At the PET-OMAD-S (machine-learned potential) level, Ta2NbSi6 (C222) shows a bulk modulus B of 173 GPa.

At the rVV10 level, a thin film exposing the (0001) face of CoCu₂ (about 13 Å thick ({111} on the underlying cubic axes)) shows a vacuum work function of 5.13 eV.

At the PET-OMAD-S (machine-learned potential) level, K₂Ba₃SrCa₂ (R3m) shows a V/N of 55.6 A^3/atom.

According to PBE, CaMgGe₄O₁₀ (P1) has a conduction-band effective mass of 0.31 m_e.

According to PBEsol, a sheet of Zn3SiGe2Cl18 has an ionization energy of 7.64 eV.

At the PBEsol level, Ni3Al4 (C2/m) shows an a of 11.29 Å, a b lattice parameter of 3.841 Å, a c-axis lattice parameter of 4.751 Å, a theoretical density of 4.806 g/cm^3, a mean nearest-neighbour distance of 2.392 Å and a β (conventional cell) of 107.7 degrees.

At the PBEsol level, nitrogen at the oxygen position (site 2 of 3) in Al₂O₃ (R3m) (1 in 21) shows a total spin moment per cell of 0.999 Bohr magnetons and a largest single-site spin moment (m_max) of 0.459 Bohr magnetons.

According to PBE, the neutral boron interstitial in TiNbRu₄Al₂ (R3̄m) (32-atom cell) has a density of states N(E) averaged over approximately EF ± 0.4 eV of 0.226 states/eV per atom.

At the rVV10 level, a 2D form of AgCdSb₃ (I4mm) (1 layer) (remark: doubtful) shows a vacuum work function of 4.82 eV.

At the PBEsol level, Ta₂NbW₃C₅ (P1) shows a density of states N(E) averaged over approximately EF ± 0.4 eV of 0.386 states/eV per atom and a mixing energy relative to Nb₃W₃C₅ and Ta₃W₃C₅ in the Cm structure of -2.086 meV per atom.

At the PBE level, an ordered Cd₀.₅Zn₀.₅S(112̄0) slab (P3m1) (3.9 Å film) shows a surface energy γ of 0.24 J/m2.

At the optB88-vdW level, arsenic at the germanium position (site 4 of 4) in SnGeSi (P3m1) (8.33% As) (remark: doubtful) shows a total spin moment per cell of 0.250 Bohr magnetons and a largest single-site spin moment (m_max) of 0.022 Bohr magnetons.